Calculations on the reaction O-[C4H12NSi]* + Ru(dmpd)2 → O-Ru(dmpd)* + [C4H12NSi]dmpd (Ru(dmpd)2 = bis(2,4-dimethylpentadienyl)ruthenium) at a full inhibitor layer of bis(dimethylamino)dimethylsilane (bound by SiMe2(NMe2)2 + H* → SiC4H12N* + C2H7N; 2.1 per nm²) on non-crystalline SiO2 with 4.1 surface OH groups per square nanometer (1.45 nm² cell, gas at 10 Pa) with transition-state theory on rev-vdW-DF2//r²SCAN+rVV10 (remark: not checked against measurements; a higher saddle may lie on the way; a spectator ligand has slipped on or left its metal; one patch of a glass that a learned potential made; the slab has a lower form; with estimated vibrations) yield a log k (base 10, k in s⁻¹) for the surface reaction from the adsorbed state at 250 °C of -31.7. With transition-state theory on HSE06-D3(BJ)//r²SCAN+rVV10, we obtain for the reaction N-H* + HfCp(NMe2)3 → N-Hf(C5H5)(NMe2)2* + HNMe2 (HfCp(NMe2)3 = (cyclopentadienyl)tris(dimethylamido)hafnium) at a full inhibitor layer of butyltrihydroxysilane (bound by Si(nBu)(OH)3 + NH2* → SiC4H11O3* + NH3; 3.4 per nm²), less one molecule per cell, on amorphous Si3N4 with 4.3 NH2 and 4.3 NH per nm² (1.16 nm² cell, gas at 10 Pa) (remark: not checked against measurements; an unconfirmed saddle; its edge-sharing tetrahedra may be unusually reactive; one patch of a glass that a learned potential made; the reference layer relaxed to a lower form; the slab has a lower form; with estimated vibrations) a log k (base 10, k in s⁻¹) for the surface reaction from the adsorbed state at 250 °C of -10.3. With transition-state theory on ωB97M-V//r²SCAN+rVV10, we obtain for the reaction O-H* + HfCp2Cl2 → O-Hf(C5H5)Cl2* + CpH (HfCp2Cl2 = dichlorobis(cyclopentadienyl)hafnium) at a full inhibitor layer of butanethiol (bound by BuSH + OH* → C4H9S* + H2O; 3.3 per nm²) on non-crystalline HfO2 with 6.7 surface OH groups per square nanometer (1.19 nm² cell, gas at 10 Pa) (remark: not checked against measurements; a surface atom is drawn up, over an unknown barrier; from a constrained structure, not a true saddle; one patch of a glass that a learned potential made; with estimated vibrations) a log k (base 10, k in s⁻¹) for the surface reaction from the adsorbed state at 250 °C of -12.3. With transition-state theory on optB88-vdW//r²SCAN+rVV10, we obtain for the reaction [CHO2]* + Hf(NMe2)4 → NMe2* + [CHO2]Hf(NMe2)3* (Hf(NMe2)4 = tetrakis(dimethylamido)hafnium) at a full inhibitor layer of HCOOH (bound by HCOOH → CHO2* + ½ H2; 7.6 per nm²), less one molecule per cell, on bare Ru(0001) (1.57 nm² cell, gas at 10 Pa) (remark: not checked against measurements; from a constrained structure, not a true saddle; with estimated vibrations) a log k (base 10, k in s⁻¹) for the surface reaction from the adsorbed state at 250 °C of -5.5.